the reaction Si3H8* → SiH3SiH2* + SiH3* on Si-terminated MnP-type RhSi(011) (axes b < a < c) precovered with 4.4 PF3 per nm² (1.58 nm² cell) was studied in rev-vdW-DF2 (remark: this method missed its lab check on clean surfaces' barriers; only an estimate, as no saddle converged; it binds differently on the clean surface; the clean surface's value is doubtful), where its energy of the transition state less that on the clean surface, both relative to the gas equals 0.62 eV. Mg at the (11-22)[1-100] symmetric tilt grain boundary in hcp Ru (one solute atom per 0.95 nm²) was studied in RPBE (remark: the same calculation in r2SCAN missed its lab check), where its segregation energy from a substitutional site in bulk Ru (negative if bound) (most stable site) equals -0.46 eV. Within optB88-vdW//rev-vdW-DF2, SiCl4 adsorbed on the CH2CHCH2-precovered (3.4 nm⁻²), Co/Si-terminated CoSi(100) surface (1.17 nm² cell) (remark: the same calculation in rev-vdW-DF2 missed its lab check on clean surfaces) is found to have an adsorption energy (negative if bound) of -0.55 eV. Within optB88-vdW on rev-vdW-DF2 geometries, an ordered monolayer of the phosphonic acid C10H6F17O3P (R-PO(OH)2 → RPO3* + H2, R = 1H,1H,2H,2H-perfluorodecyl) on clean Ag(111) single-crystal surface (2.78 molecules per nm², 1 per cell) (remark: not checked against measurements; noisy by about 0.05 eV) is found to have a work function of the uncoated surface of 4.79 eV. the gas-phase abstraction Co(Me-amd)2 + OH → Co(CH3NC(CH2)NCH3)(Me-amd) + H2O (Me-amd: N,N'-dimethylacetamidinate) was studied in ωB97M-V//ωB97X-D3(BJ), where its Eckart tunneling factor at the highest transition state (100 °C) equals 1, its Eckart tunneling factor at the highest transition state (200 °C) equals 1, its Eckart tunneling factor at the highest transition state (300 °C) equals 1 and its Eckart tunneling factor at the highest transition state (400 °C) equals 1. Within HSE06 on r2SCAN geometries, an In atom (neighbours O at 1.99, 2.03, 2.07 and 2.22 Å; nearest metal Ga at 3.00 Å; 2.51 Å from the defect) at an O vacancy (charge +2; the missing O was bonded to 3 In; nearest metals In at 2.2 Å, In at 2.3 Å, In at 2.5 Å, In at 3.4 Å and In at 3.4 Å) in indium gallium oxide (amorphous, 2 In per 1 Ga) (remark: such values missed their lab check, which had only other elements; a learned potential made the glass) is found to have a quadrupole coupling C_Q of ¹¹⁵In of 501 MHz and a field-gradient asymmetry η of 0.36. Within HSE06 ΔSCF on r2SCAN+rVV10 geometries, a Sb atom (in C4H12N2Sb; bonded to 2 N, and to O of the surface) of the adsorbed product of the step O-H* + Sb(NMe2)3 → O-Sb(NMe2)2* + HNMe2 on surface-hydroxylated (0001) α-Al2O3 (areal density of bridging OH = 15.3 nm⁻²) (coverage 0.73 per nm²) (remark: not checked against measurements; the product may have lower forms; less sure, as electrons probably drifted into a level that the hole pulls down) is found to have a core-level Sb 3d5/2 binding-energy shift (relative to Sb bonded to 3 N in gaseous Sb(NMe2)3) of -0.64 eV. La_Sr-doped cubic SrTiO3 (Pm-3m) at 6.25% Sr-site occupancy (1.0×10^21 cm^-3) (periodic array of neutral dopants, at the undoped r2SCAN lattice, no spin-orbit coupling) was studied in r2SCAN (remark: the same calculation in HSE06 missed its lab check; forms that distort the whole host were lower), where its optical effective mass (undoped host with as many electrons in rigid bands) equals 0.737 m_e and its unscreened plasma energy (undoped host with as many electrons in rigid bands) equals 1.40 eV. Within RPBE//r2SCAN+rVV10, the reaction Y(dmae)* + Hdmae(g) → Y(dmae)2* + H* (on O) (dmae = 2-dimethylaminoethoxide) at a top Y atom (originally bonded to 5 O) on adsorbate-free Y2O3(111) (bixbyite) (1.94 nm² cell) (remark: not checked against measurements; a state may be metastable) is found to have a reaction energy of the ligand's uptake of -0.69 eV. Within r2SCAN ΔSCF on r2SCAN+rVV10 geometries, an N atom (in C12H33HfN4; bonded to H, 2 C and Hf; donating an H bond to O) of reacted Hf(NEtMe)4 (turned into C12H33HfN4 (with H from the slab, on O)) on hydroxylated bixbyite In2O3(111), with 3.4 bridging OH per nm² (coverage 0.56 per nm²) (remark: its lab check passed, but had no case like this; other products may be lower) is found to have a core-level N 1s binding energy (from the vacuum level of the adsorbate-free surface, calibrated to one measured line) of 404.06 eV. Within HSE06, Sc replacing Zr adjacent to Ta replacing Zr in baddeleyite (ZrO2) (charge +1, spin 1/2, about C1 symmetry) is found to have a net spin on all the O atoms of 1.04 electrons, a net spin on all the Sc atoms of -0.01 electrons, a net spin on all the Ta atoms of 0.00 electrons and a net spin on all the Zr atoms of -0.03 electrons. Within HSE06, Ca on Ga's site next to Mn on Ga's site in wurtzite GaN (space group P63mc) (charge -1, spin 2, about Cs symmetry, nucleus: Ga with 4 N at 1.91 to 1.97 Å, 3.22 Å from the atom with the most spin, mean of 2 alike) (remark: the isotropic part lacks core polarization) is found to have an isotropic ⁶⁹Ga hyperfine coupling a of 24.6 MHz and an axial ⁶⁹Ga hyperfine coupling b (A∥ = a + 2b) of 1.58 MHz. Within harmonic transition-state theory on r2SCAN+rVV10//rev-vdW-DF2, the reaction SiH2I2* → SiH2I* + I* on Ni/Si-terminated NiSi(111) precovered with 1.9 (EtCp) per nm² (1.54 nm² cell) (remark: the same calculation in rev-vdW-DF2 missed its lab check on clean surfaces' barriers) is found to have a log10 of the forward rate constant in s⁻¹ (200 °C) of 11.5, a log10 of the forward rate constant in s⁻¹ (300 °C) of 11.6, a log10 of the forward rate constant in s⁻¹ (400 °C) of 11.7, a log10 of the backward rate constant in s⁻¹ (300 °C, per site at unit coverages) of 0.2 and a log10 of the reaction probability per collision from the gas (300 °C, if the layer doesn't block it) of 0.0. An O atom (bonded to 3 In; 2.96 Å from the defect) at an O vacancy holding one H (charge +1; as H on metal; the missing O was bonded to 3 In and 1 Ga; nearest metals Ga at 1.9 Å, In at 2.3 Å, In at 2.5 Å, In at 2.8 Å and In at 3.5 Å) in non-crystalline In–Ga–Zn oxide with [In]:[Ga]:[Zn] = 10:1:1 was studied in r2SCAN (remark: not checked against measurements; a learned potential made the glass; without the cell's charged background, about 0.2 eV higher per unit of positive charge; with the core hole its sign may differ), where its initial-state O 1s binding-energy shift (relative to its element's mean in the defect-free film) equals 0.25 eV and its initial-state O 1s binding-energy shift (relative to the same atom without the defect) equals 0.16 eV. Within r2SCAN+rVV10, polar orthorhombic (Pca21) HfO2 with Tm on 6.25% of the cation sites and compensating vacancies on 1.56% of the O sites (stress-free, one quasi-random Hf30Tm2O63 cell, uniform polarization reversal with the polar and spacer layers swapping roles) (remark: another path to the same state is lower; 4f levels left out) is found to have a volume per cation site (at the transition state) of 35.52 Å³ and a calculated band gap (at the transition state) of 4.0 eV. V_O+F near the interface of the Al-doped HfO2/SiO2 stack on Si(001) (0.5 Å into the amorphous SiO2 from interface 2, the first interface of SiO2 with HfO2) was studied in TASK (remark: one site in one model; shallow levels aren't counted; the passivant doesn't stay bonded at the defect; includes a wider rearrangement of the stack), where its stable charge with the Fermi level at the VBM of Si equals 1 e and its stable charge with the Fermi level at the CBM of Si equals -1 e. One impact of a neutral 25 eV Ne atom on bare Si(100), with buckled dimers (p(2×2)) (incident along the normal, aimed at a point 0.1 Å from the highest Si atom, on a line that passes 0.10 Å from Si at the top and 1.82 Å from Si 1.4 Å below the top, slab at 0 K, depths below the host's highest atom, negative above it) was studied in r2SCAN molecular dynamics (remark: one trajectory, not a mean), where its kinetic energy of the projectile (at 52.3 fs) equals 0.88 eV. Ta at the Σ5 (210)[001] symmetric tilt grain boundary in bcc W (substituting for W, 1.11 solute atoms per nm²) was studied in r2SCAN + Landauer transport (remark: this method missed its lab check on pure metals' clean boundaries; may not be converged), where its specific resistance added to the clean boundary's equals -0.020 fΩ m², its specific resistance equals 1.40 fΩ m², its mean electron reflection probability equals 54.4 % and its Landauer conductance per area equals 0.3887 ×10¹⁵ S/m². Within r2SCAN, an O atom (bonded to 3 Ga and 1 Zn; 3.70 Å from the defect) at interstitial H (charge -1; as H on metal; nearest metals Ga at 1.5 Å, Ga at 2.4 Å, Ga at 2.6 Å, Ga at 3.0 Å and Ga at 3.1 Å) in gallium zinc oxide (amorphous, 5 Ga per 1 Zn) (remark: not checked against measurements; a learned potential made the glass; usually not the lowest form at this charge; without the cell's charged background, about 0.2 eV higher per unit of positive charge; with the core hole its sign may differ) is found to have an initial-state O 1s binding-energy shift (relative to its element's mean in the defect-free film) of 0.07 eV and an initial-state O 1s binding-energy shift (relative to the same atom without the defect) of -0.09 eV. Within ωB97M-V/SMD//B3LYP-D4, the aqueous cleavage of the Si-O bond of Si-OH at a bridgehead of the cage Si(OSiH2O)3SiH (a cluster model of SiO2) by acid hydrolysis with H3O⁺ (3 further explicit waters, etchant at 1 mol/L, associative path) (remark: this method missed its lab check; the change with temperature is unreliable; probably too high, as the hydronium must stay beside the bond) is found to have a Gibbs energy barrier at 80 °C (largest rise from the reactants or any minimum reached first) of 95.2 kJ/mol, a log10 of the Eyring rate per bond in s⁻¹ (80 °C, 1 mol/L of etchant) of -1.2, a Gibbs energy barrier at 160 °C (largest rise from the reactants or any minimum reached first) of 111.8 kJ/mol and a log10 of the Eyring rate per bond in s⁻¹ (160 °C, 1 mol/L of etchant) of -0.5. Within r2SCAN+rVV10, the reaction O-Ni(acac)* + H2O + H2O → O-Ni(OH)* + Hacac + H2O (co-reactant's ligand exchange; following O-H* + Ni(acac)2 → O-Ni(acac)* + Hacac; the grafted Ni is bonded to one O and one OH of the surface) on α-cristobalite SiO2(101) with 4.9 Q3 silanols (single Si-OH) per nm² (1.63 nm² cell) is found to have a length of the new Ni-O bond in the product of 1.80 Å. The reaction MoCl4* → MoCl3* + Cl* (further dissociation; following MoCl5 → MoCl4* + Cl*; the grafted Mo is bonded to four Ta of the surface) on unpassivated Ta(110) surface (1.23 nm² cell) was studied in r2SCAN+rVV10 (remark: the starting surface has a lower form), where its Mo-Cl distance at the transition state (a bond that the reaction breaks) equals 2.98 Å and its lower bound on the transition state's imaginary frequency equals 55 cm-1. The removal of one surface atom as SrF2(g) on SrTiO3(001) (tetragonal, SrO-terminated), starting from the bare surface, with 2.5 O per square nanometre exchanged for 2 F apiece (1.21 nm² cell) was studied in rev-vdW-DF2//r2SCAN+rVV10 (remark: not checked against measurements; an upper bound), where its removal energy (at the easiest site found, with any ligands taken from the surface) equals 3.72 eV. Within rev-vdW-DF2//r2SCAN+rVV10, the etch step (*Ge)GeF3 + H2O(g) → *GeH + GeF3(OH)(g) (H2O breaking the last Ge-Ge back bond; once the site has reacted with 2 F2) on Ge(110) surface with each topmost Ge atom bonded to one F atom (1.36 nm² cell) (remark: r2SCAN+rVV10 missed its lab check on barriers; a higher saddle may lie on the way; may include the relief of strain in an etched pit; other bonds change too; the saddle covers only a later part of the step; the saddle covers only part of the step) is found to have a reverse barrier (from the adsorbed products) of 0.79 eV.